Simulation summary

tetragonal BaInAlTe4 (space group No. 125) | r2SCAN meta-GGA | orientationally averaged effective hole mass (harmonic average) 0.757 mₑ
CaLaPTe (space group R3m) | r2SCAN meta-GGA | orientationally averaged effective hole mass (harmonic average) 0.412 mₑ | G_VRH 33.70 GPa | polycrystalline Young's modulus (Hill) 83.61 GPa | second-order elastic constant C11 99.58 GPa | second-order elastic constant C12 29.82 GPa
triclinic SiGe3N4O2 (space group No. 1) | MS1 (remark: doubtful) | orientationally averaged effective hole mass (harmonic average) 2.091 mₑ
orthorhombic GaNbO4 (space group No. 63) | DFT (PBEsol) | orientationally averaged effective hole mass (harmonic average) 1.342 mₑ | G_VRH 44.00 GPa | polycrystalline Young's modulus (Hill) 113.1 GPa | ν (Hill average) 0.286 | v_L (polycrystal) 5.413 km/s
rhombohedral ordered ZnSe0.8Te0.2 (space group No. 160) | DFT (PBEsol) | orientationally averaged effective hole mass (harmonic average) 0.242 mₑ | G_VRH 27.61 GPa | polycrystalline Young's modulus (Hill) 71.99 GPa | second-order elastic constant C11 104.4 GPa | second-order elastic constant C12 42.12 GPa
orthorhombic ZrNbO4F (space group No. 17) | DFT (PBEsol) | orientationally averaged effective hole mass (harmonic average) 1.884 mₑ | G_VRH 66.64 GPa | polycrystalline Young's modulus (Hill) 174.2 GPa | ν (Hill average) 0.307 | v_L (polycrystal) 7.060 km/s | aggregate shear-wave velocity V_S 3.724 km/s
Ba3Sb2 (space group P-3m1) | rev-vdW-DF2 (remark: doubtful: the gap is so narrow that the bands may be inverted) | orientationally averaged effective hole mass (harmonic average) 0.203 mₑ
Ba4SSe3 (space group P4/mmm) | MGGAC | orientationally averaged effective hole mass (harmonic average) 0.638 mₑ
tetragonal Be2Mg2OTe3 (space group No. 115) | DFT (PBEsol) | orientationally averaged effective hole mass (harmonic average) 0.424 mₑ
triclinic Li2AcAlTeSe2S (space group No. 1) | DFT (PBEsol) | orientationally averaged effective hole mass (harmonic average) 0.588 mₑ | G_VRH 22.93 GPa | polycrystalline Young's modulus (Hill) 58.84 GPa | maximum zone-centre vibrational frequency of the computational cell 423.4 cm-1 | E_mix (ref. Li2AcAlSe3S and Li2AcAlTe3S, both Cm) 6.469 meV per atom | ν (Hill average) 0.283
monoclinic Zn3AsCl2I (space group No. 6) | DFT (PBEsol) | orientationally averaged effective hole mass (harmonic average) 0.293 mₑ | G_VRH 13.74 GPa | polycrystalline Young's modulus (Hill) 35.26 GPa | ν (Hill average) 0.283 | v_L (polycrystal) 3.300 km/s
monoclinic Mg2HgO3 (space group No. 15) | r2SCAN meta-GGA (remark: doubtful: the gap is so narrow that the bands may be inverted) | orientationally averaged effective hole mass (harmonic average) 0.833 mₑ